Computed values

| formula | case | method | remark | result |
|---|---|---|---|---|
| a single Ta adatom on Ru(0001), with a quarter layer of O in hcp hollows (2×2) | including any reaction with the surface | RPBE | the same calculation in r2SCAN+rVV10 missed its lab check; it reacts with the surface, and a lower structure may well be missing | binding energy against the free atom (positive if bound) 8.10 eV |
| amorphous Si3N4 with 4.3 NH2 and 4.3 NH per nm² | Cl atom (bonded to Cl, and to N of the surface) of intact adsorbed Cl2, coverage 0.86 per nm² | r2SCAN ΔSCF on r2SCAN+rVV10 geometries | its lab check passed, but had no case like this; one small patch, and a learned potential made the glass; the surface is metastable, as it has a lower form; less sure, as electrons probably drifted into a level that the hole pulls down | core-level Cl 2p3/2 binding energy (from the vacuum level of the adsorbate-free surface, calibrated to one measured line) 203.67 eV |
| α-AlF3 (11-20) | reaction Al(acac)* + 2 F* → Al vacancy + AlF2(acac)(g) at a top Al atom (originally bonded to 5 F), 1.39 nm² cell | r2SCAN+rVV10 | not checked against measurements | desorption energy of the etch product 4.59 eV |
| OH-terminated α-quartz SiO2(0001) (geminal silanols, 9.7 OH/nm²) | etch step (*O)SiF3 + HBr(g) → *OH + SiBrF3(g) (HBr breaking the last Si-O back bond; once the site has reacted with 1 HF), 1.44 nm² cell | transition-state theory on rev-vdW-DF2//r2SCAN+rVV10 | r2SCAN+rVV10 missed its lab check on barriers | log10 of the rate of crossing the barrier in s⁻¹ (from the gas at 1 Torr, per free site, 25 °C) -21.2; log10 of the rate of crossing the barrier in s⁻¹ (from the gas at 1 Torr, per free site, 250 °C) -11.2; log10 of the rate of crossing the barrier in s⁻¹ (from the gas at 1 Torr, per free site, 600 °C) -5.9; log10 of the rate constant of crossing the barrier in s⁻¹ (from the adsorbed state, 25 °C) -14.3; log10 of the rate constant of crossing the barrier in s⁻¹ (from the adsorbed state, 250 °C) -3.0 |
| [SnCl3(OH)]²⁻ dianion in the aqueous phase | seesaw, singlet | ωB97M-V/SMD//B3LYP-D4 with no outer waters | - | lowest Wiberg bond order from Sn to Cl 0.30; highest Wiberg bond order from Sn to Cl 0.57; Wiberg bond order from Sn to hydroxide 0.59 |
| amorphous SiBCN with 8 at.% H (Si28B24N54C8H10 model) | reaction B-C + H2 → B-H + H-C of one molecule with one B-C bond, at one 1.61 Å bond picked as typical, with the attacked B bonded to 2 N and 1 C, and the leaving C to 1 B and 3 Si at angles of 102°, 110° and 132° to the bond | PBE0-D3(BJ) on r2SCAN+rVV10 geometries | the same calculation in r2SCAN+rVV10 missed its lab check on reaction energies; the glass is a bond-switching model; this glass's gap and easiest reactions may be those of defects | reaction energy (from the free gas and the empty glass, negative if favourable) 0.16 eV |
| gaseous Mg(NH2) | name: amidomagnesium | ωB97X-D3(BJ) | - | Hirshfeld charge on the Mg atom 0.36 e; Hirshfeld charge on the amido ligand -0.36 e; Hirshfeld spin population on the Mg atom 0.94; Hirshfeld spin population on the amido ligand 0.06 |
| HN(CH3)2 adsorbed on Ni/Si-terminated NiSi(111) | - | rev-vdW-DF2 | this method missed its lab check | adsorption energy (negative if bound) -1.55 eV; formation energy (against CH4(g), NH3(g) and H2(g)) 0.34 eV |